{"compound": "Cu1 In1 S1 Se1", "space_group": "I2_12_12_1, no. 24", "method": "Boltzmann equation in the hybrid HSE06", "fractional contribution of the wave-like channel to κph at room temperature (BTE, HSE06 force constants) [%]": 1.89, "κ_lat anisotropy (most conductive over least conductive direction) at room temperature in HSE06": 1.07, "HSE06 lattice thermal conductivity along the least conductive direction at room temperature [W/(m·K)]": 5.49, "average frequency-normalised phonon broadening at room temperature at the HSE06 level [%]": 2.8, "average lattice thermal conductivity at room temperature from the Boltzmann transport equation (HSE06) [W/(m·K)]": 5.66}